{"compound": "ScVO4", "space_group": "C2/c", "method": "r²SCAN", "lattice constant a [Å]": 6.874, "lattice constant b [Å]": 10.63, "lattice constant c [Å]": 4.862}
{"compound": "triclinic SrBiNO5", "space_group": "P1", "system": "Bi-site Sn, site fraction 1/4", "method": "HSE06", "lattice constant a [Å]": 5.693, "lattice constant b [Å]": 5.839, "lattice constant c [Å]": 7.860, "mean distance from the doped site to its 4 nearest neighbours [Å]": 2.078, "change in volume per atom [%]": -0.238}
{"compound": "cubic AgZn4In", "space_group": "F-43m", "method": "r²SCAN", "lattice constant a [Å]": 7.319}
{"compound": "trigonal CaGe2", "space_group": "P-3m1", "system": "Ca-site Sr (7-fold site), site fraction 1/12", "method": "r²SCAN", "lattice constant a [Å]": 3.994, "lattice constant c [Å]": 20.75, "mean distance from the doped site to its 7 nearest neighbours [Å]": 3.151, "change in volume per atom [%]": 0.963}